With r2SCAN, we obtain for an O atom (bonded to 4 In; 3.39 Å from the defect) at an O vacancy (charge 0; the missing O was bonded to 1 In, 1 Ga and 1 Zn; nearest metals Ga at 1.5 Å, Zn at 1.8 Å, In at 1.8 Å, In at 3.4 Å and Zn at 3.4 Å) in amorphous InGaZnO4 cooled from the melt at 3 K/ps (remark: not checked against measurements; a learned potential made the glass; with the core hole its sign may differ) an initial-state O 1s binding-energy shift (relative to its element's mean in the defect-free film) of -0.13 eV and an initial-state O 1s binding-energy shift (relative to the same atom without the defect) of -0.01 eV.